Compound, Symmetry, Method, Result
La2CrIr3P4, P-4m2, LAK, mean density of states in a window of roughly ±0.2 eV centred on E_F 0.326 states/eV per atom; spin polarization near the Fermi level 4.44 %; largest atomic spin magnetic moment 3.257 μB
Na2BaNb2O7, I4/mmm, evGW0@PBEsol, calculated direct band gap 3.726 eV